Computed values

Within transition-state theory on r2SCAN+rVV10, the reaction OMe* + MoOCl4 → MoOCl4(OMe)* (bound by one of its O in the place of that OMe) on (101) face of α-cristobalite (SiO$_2$) bearing 4.9 OCH$_3$ groups per square nanometer (A = 1.63 nm², P = 10 Pa) (remark: this method missed its lab check on sticking probabilities; an unconfirmed saddle; with estimated vibrations) is found to have an Arrhenius activation energy E$_a$ with the adsorbed state as initial state, T = 250 °C of 1.24 eV, a log10(ν / s⁻¹) of the reaction out of the adsorbed state at 250 °C of 11.8, a log10 of the surface reaction rate constant relative to the adsorbed state, k in s⁻¹, T = 250 °C of -0.1, a log10 of the reverse rate constant in s⁻¹ at 250 °C of 2.6 and a log10 of the forward turnover frequency in s⁻¹ at 250 °C, neglecting the reverse reaction of -7.3. Within rev-vdW-DF2//r2SCAN+rVV10, the reaction N-H* + HfCp(NMe2)3 → N-Hf(C5H5)(NMe2)2* + HNMe2 (HfCp(NMe2)3 = (cyclopentadienyl)tris(dimethylamido)hafnium) on (111) face of TiN with a complete NH adlayer in the bulk-continuation nitrogen sites (supercell area of 0.93 nm²) (remark: not checked against measurements) is found to have an overall energy change of reaction from isolated reactants to isolated products of -0.26 eV. An inhibitor layer of butanethiol (bound by BuSH → C4H9S* + ½ H2) on clean copper (100) surface (supercell area of 1.01 nm²) was studied in r2SCAN+rVV10 (remark: this method missed its lab check on layers' densities and losses), where its stepwise reaction energy per added molecule for a coverage increase from 0 to 1 molecules/nm² equals -2.09 eV. The reaction O-H* + MoCp2H2 → O-MoH(C5H5)2* + H2 (MoCp2H2 = bis(cyclopentadienyl)dihydridomolybdenum) on amorphous HfO2 with 6.7 OH per nm² (1.19 nm² cell) was studied in ωB97M-V//r2SCAN+rVV10 (remark: r2SCAN+rVV10 missed its lab check on barriers; one patch of a glass that a learned potential made), where its activation barrier from the adsorbed state equals 2.40 eV and its ΔE$_{TS}$ (vs. separated reactants) equals 0.87 eV. The reaction Ru(tmm)(CO)3 → Ru(tmm)(CO)2* + CO* (Ru(tmm)(CO)3 = tricarbonyl(trimethylenemethane)ruthenium) at a full inhibitor layer of acetone (bound by acetone → C3H5O* + ½ H2; 4.4 per nm²) on clean ruthenium (0001) surface (A = 1.57 nm², P = 10 Pa) was studied in transition-state theory on rev-vdW-DF2//r2SCAN+rVV10 (remark: not checked against measurements; from a constrained structure, not a true saddle; the inhibitors move aside, over an unknown barrier; the top may be a constrained point on the way into the layer; with estimated vibrations), where its log10 of the site-normalized net reaction rate in s⁻¹ at 150 °C, with competing channels neglected equals -0.6, its log10 of the site-normalized net reaction rate in s⁻¹ at 250 °C, with competing channels neglected equals -0.6 and its log10 of the site-normalized net reaction rate in s⁻¹ at 350 °C, with competing channels neglected equals -0.6. Within transition-state theory on r2SCAN+rVV10, the reaction HfCp(NMe2)3 → C11H22HfN3* + H* (by C-H scission; HfCp(NMe2)3 = (cyclopentadienyl)tris(dimethylamido)hafnium) at a full inhibitor layer of ethanethiol (bound by EtSH → C2H5S* + ½ H2; 6.1 per nm²) on clean tungsten (110) surface (A = 1.48 nm², P = 10 Pa) (remark: not checked against measurements; an unconfirmed saddle; with estimated vibrations) is found to have a log10 of the surface reaction rate constant relative to the adsorbed state, k in s⁻¹, T = 250 °C of -16.8.